At the r2SCAN level, VCoB2 (space group Pnma, no. 62) shows a colour parameter L* of 78, a CIELAB a* of 1, a b* of 4 and a CIELAB chroma C* of 4.
According to r2SCAN, Cu2Au3Zn4 (space group C2/m, no. 12) has a colour parameter L* of 86, a CIELAB a* of 0.00, a b* of 5 and a CIELAB chroma C* of 5.
At the r2SCAN level, VRhPt2 (space group P4/mmm) shows a colour parameter L* of 85, a CIELAB a* of 0.00, a b* of -2 and a CIELAB chroma C* of 2.
At the r2SCAN level, Ca2GaGe (space group P21/m, no. 11) shows a colour parameter L* of 73, a CIELAB a* of -1, a b* of 2 and a CIELAB chroma C* of 2.
According to r2SCAN, CeOsSi3 (space group I4mm, no. 107) has a colour parameter L* of 76, a CIELAB a* of -1, a b* of 0.00 and a CIELAB chroma C* of 1.
According to r2SCAN, Rh3IrIn4 (space group P4/mmm, no. 123) has a colour parameter L* of 74, a CIELAB a* of 0.00, a b* of 2 and a CIELAB chroma C* of 2.
According to r2SCAN, FeNiRh2 (space group I-4m2, no. 119) has a colour parameter L* of 87, a CIELAB a* of 0.00, a b* of 2 and a CIELAB chroma C* of 2.
According to r2SCAN, Hf3Co2Ir (space group P4/mmm, no. 123) has a colour parameter L* of 71, a CIELAB a* of 1, a b* of -4 and a CIELAB chroma C* of 4.
At the r2SCAN level, Ca2Pt5Cu2In (space group P4/mbm, no. 127) shows a colour parameter L* of 80, a CIELAB a* of 0.00, a b* of 2 and a CIELAB chroma C* of 2.
At the r2SCAN level, La2Rh (space group Cmcm, no. 63) shows a colour parameter L* of 76, a CIELAB a* of 3, a b* of 1 and a CIELAB chroma C* of 3.
According to r2SCAN, ZrAl2B6 (space group P6/mmm, no. 191) has a colour parameter L* of 75, a CIELAB a* of 4, a b* of 3 and a CIELAB chroma C* of 5.
At the r2SCAN level, Sc4ZrIn (space group Pmmm) shows a colour parameter L* of 79, a CIELAB a* of 0.00, a b* of 7 and a CIELAB chroma C* of 7.